Task: estimate the rev-vdW-DF2//r2SCAN+rVV10 result for the reaction O-H* + GaCl3 → O-GaCl2* + HCl (first ligand exchange) on wurtzite ZnO(0001) with a bridging hydroxyl coverage of 5.6 OH/nm² (surface supercell of 1.08 nm²) (remark: not checked against measurements; the polar slab has an unscreened field).
Answer: adsorption energy of the reactant before it reacts (negative values mean binding) -2.69 eV, E_rxn (separated products vs. separated reactants) -1.18 eV, reaction energy ΔE, separated reactants → adsorbed products (before desorption) -1.64 eV and product desorption energy 0.45 eV

Q: What does transition-state theory on r2SCAN+rVV10 give for the reaction O-H* + Ru(tmm)(CO)3 → O-Ru(CO)3(tmm·H)* (Ru(tmm)(CO)3 = tricarbonyl(trimethylenemethane)ruthenium) at a full inhibitor layer of acetic acid (bound by AcOH + OH* → C2H3O2* + H2O; 4.5 per nm²), less one molecule per cell, on hydroxylated monoclinic ZrO₂(1̄11) with 4.5 bridging OH nm⁻² (10 Pa gas pressure, 1.33 nm² cell) (remark: not checked against measurements; the product can fall back, so it assumes a further step that takes 1 s; with estimated vibrations)?
A: The log10 of the net rate per site in s⁻¹ at 150 °C, ignoring competing reactions is -15.1, the log10 of the net rate per site in s⁻¹ at 250 °C, ignoring competing reactions is -14.8 and the log10 of the net rate per site in s⁻¹ at 350 °C, ignoring competing reactions is -14.6.

Q: What does HSE06 ΔSCF on r2SCAN+rVV10 geometries give for a C atom (bonded to 3 H and N; C-N 1.44 Å; one of 7 alike) of intact adsorbed Sn(NMe2)4 on pristine am-InGaZnO₄ surface (adsorbed at a surface density of 0.86 × 10¹⁴ per cm²) (remark: its lab check passed, but had no case like this; one small patch, and a learned potential made the glass)?
A: The C 1s BE (vs. E_vac of the adsorbate-free surface, one-point calibration to experiment) is 291.57 eV.

Q: What does B2GP-PLYP-D3(BJ)//ωB97X-D3(BJ) give for the dissociation of MoOF₄ into MoOF₃ and F in the gas phase (remark: not checked against measurements)?
A: The BDE(0 K) is 4.45 eV.

Q: What does rev-vdW-DF2 give for SiHF₂(a) → SiHF(a) + F(a) on the Ir(211) facet (remark: not checked against measurements)?
A: The ΔE_rxn (species adsorbed separately) is 0.33 eV.

Task: estimate the DFT (r2SCAN) result for an O atom (bonded to 3 In and 1 Zn; 2.54 Å from the defect) at an O vacancy holding two H (charge +2; as one H on metal and a hydroxyl; the missing O was bonded to 3 In; nearest metals In at 1.8 Å, In at 2.5 Å, In at 2.7 Å, Zn at 3.3 Å and In at 3.5 Å) in amorphous In-Ga-Zn-O (In:Ga:Zn = 3:1:1) (remark: such values missed their lab check; a learned potential made the glass).
Answer: electric quadrupole coupling constant C_Q of the O-17 nucleus 4.23 MHz and asymmetry ηQ of the quadrupole coupling tensor 0.35

Task: estimate the r2SCAN molecular dynamics result for the recoil ejection of F from the surface of (2×1)-reconstructed Si(100) surface with one H per dimer atom, of which 3.4 per nm² are then replaced with F (PKA: outermost F with 1 F–Si bond to the surface, E_PKA = 6.824 eV, direction: outward normal, cell: 1.18 nm², temperature: 0 K, one trajectory).
Answer: potential energy change at 6.76 fs 1.56 eV, potential energy change at 14.86 fs 3.23 eV, potential energy change at 23.86 fs 4.33 eV, potential energy change at 35.86 fs 5.17 eV, potential energy change at 50.86 fs 5.66 eV and potential energy change at 67.36 fs 5.73 eV

Q: What does r2SCAN+rVV10 give for the reaction HfCp(OMe)3 → C8H13HfO3* + H* (by C-H scission; HfCp(OMe)3 = (cyclopentadienyl)trimethoxohafnium) on bare Ru(0001) (1.01 nm² cell) (remark: crowded by its periodic images)?
A: The C–H separation at the saddle point for the bond that breaks is 1.50 Å, the lower bound on the imaginary frequency of the transition state is 810 cm^-1 and the ZPE correction to the transition-state energy, relative to the separated reactants is -0.16 eV.